Relaxed structures from a DFT study of these cases:
- the reaction Ca* + F* + HI(g) → CaI* + HF(g) at a top Ca atom (originally bonded to 7 F) on CaF2(111)
- the reaction CaI* + F* → Ca vacancy + CaFI(g) at a top Ca atom (originally bonded to 7 F) on CaF2(111)
- the reaction Ca* + 2 F* → Ca vacancy + CaF2(g) at a top Ca atom (originally bonded to 7 F) on CaF2(111)
- the reaction Ca* + 2 F* + HI(g) → Ca vacancy + CaFI(g) + HF(g) at a top Ca atom (originally bonded to 7 F) on CaF2(111)
- the etch reaction CaF2(s) + HI(g) → CaFI(g) + HF(g) of bulk CaF2 (Fm-3m)
- the reaction Ca* + F* + SiI4(g) → CaI* + SiFI3(g) at a top Ca atom (originally bonded to 7 F) on CaF2(111)
- the reaction Ca* + 2 F* + SiI4(g) → Ca vacancy + CaFI(g) + SiFI3(g) at a top Ca atom (originally bonded to 7 F) on CaF2(111)
- a top Ca atom (originally bonded to 7 F) carrying 1 I (the surface has 1 F fewer) on CaF2(111)

They can include metastable forms and reference structures, such as a clean host or a free molecule. Learned potentials proposed many of the starting structures, and made any amorphous part.

A slab (Ca36F71I), relaxed in r2SCAN+rVV10 with the first 24 atoms held:
108
Lattice="13.2681 0 0 6.634 11.4905 0 0 0 27.5" pbc="T T F"
F -0.001 0 6.001
F 6.634 0 6
F 3.317 1.915 6
F 9.951 1.915 6.001
F 6.633 3.83 6
F 13.267 3.83 6.002
F 3.317 5.744 6
F 9.951 5.745 6
F 6.634 7.66 6.001
F 13.268 7.66 6.001
F 9.951 9.575 6.001
F 16.585 9.576 6.001
Ca 2.211 -0.001 6.802
Ca 8.845 0 6.802
Ca 5.528 1.914 6.802
Ca 12.162 1.915 6.802
Ca 2.211 3.83 6.802
Ca 8.845 3.83 6.802
Ca 5.528 5.745 6.802
Ca 12.162 5.745 6.802
Ca 8.845 7.66 6.802
Ca 15.479 7.66 6.802
Ca 5.528 9.575 6.802
Ca 12.162 9.575 6.802
F 4.415 0 7.601
F 11.049 -0.001 7.591
F 1.109 1.907 7.601
F 7.737 1.916 7.588
F 4.426 3.836 7.59
F 11.056 3.828 7.588
F 7.742 5.747 7.588
F 14.375 5.743 7.588
F 4.423 7.662 7.587
F 11.06 7.654 7.59
F 7.744 9.582 7.602
F 14.371 9.575 7.588
F 8.821 -0.001 9.136
F 5.523 1.912 9.132
F 12.167 1.912 9.133
F 2.211 3.824 9.132
F 8.845 3.83 9.129
F 12.174 5.724 9.136
F 5.54 5.765 9.136
F 8.845 7.665 9.132
F 15.479 7.66 9.129
F 5.532 9.577 9.132
F 12.158 9.578 9.133
F 2.211 0 9.161
Ca 4.407 0 9.946
Ca 11.039 -0.001 9.911
Ca 1.112 1.902 9.946
Ca 7.728 1.917 9.92
Ca 4.43 3.844 9.911
Ca 11.06 3.819 9.92
Ca 14.381 5.736 9.919
Ca 7.746 5.754 9.92
Ca 11.065 7.646 9.911
Ca 17.694 7.671 9.92
Ca 7.748 9.588 9.946
Ca 14.361 9.573 9.92
F 6.591 0 10.741
F 13.231 -0.001 10.722
F 3.335 1.946 10.722
F 9.943 1.915 10.696
F 6.638 3.837 10.696
F 13.289 3.793 10.74
F 9.954 5.738 10.696
F 3.321 5.752 10.695
F 6.655 7.696 10.74
F 13.272 7.653 10.695
F 9.969 9.543 10.722
F 16.576 9.575 10.696
F 7.735 1.92 12.237
F 11.056 3.824 12.237
F 4.453 3.883 12.243
F 7.746 5.747 12.238
F 14.379 5.742 12.237
F 11.088 7.607 12.243
F 17.689 7.666 12.237
F 14.368 9.57 12.238
F 17.628 11.489 12.243
F 4.308 -0.001 12.316
F 1.162 1.816 12.316
F 7.797 9.673 12.316
Ca 9.915 1.919 13.036
Ca 6.655 3.858 13.035
Ca 9.964 5.711 13.036
Ca 16.599 5.778 13.036
Ca 13.289 7.63 13.036
Ca 16.549 9.57 13.035
Ca 13.134 0 13.059
Ca 3.383 2.03 13.059
Ca 13.28 3.809 13.061
Ca 6.645 7.681 13.061
Ca 10.017 9.459 13.06
Ca 13.243 11.489 13.062
F 8.81 0 13.837
F 12.11 1.926 13.8
F 5.565 1.952 13.801
F 8.846 3.83 13.836
F 15.494 3.881 13.801
F 12.18 5.715 13.838
F 5.545 5.776 13.837
F 8.861 7.609 13.801
F 15.48 7.659 13.835
F 12.198 9.537 13.801
F 18.745 9.563 13.801
I 2.21 -0.001 15.237
